When MgZrPdAg (space group F-43m) is calculated with DFT-r2SCAN, the density of states within about 0.2 eV of the Fermi level is 0.735 states/eV per atom, the mean Fermi velocity is 4.272 10⁵ m/s, the Drude plasma energy (mean over directions) is 4.637 eV and the resistivity times mean free path, ρλ (mean over directions) is 11.23 10⁻¹⁶ Ω m².
We ran DFT-PBEsol on In4GaAlN6 (space group P3m1) and found that its elastic constant C33 is 286.5 GPa, its elastic constant C44 is 54.02 GPa, its Poisson's ratio (Hill average) is 0.313, its Vickers hardness (empirical estimate) is 9.671 GPa, its longitudinal speed of sound in a polycrystal is 6.081 km/s and its transverse speed of sound in a polycrystal is 3.174 km/s.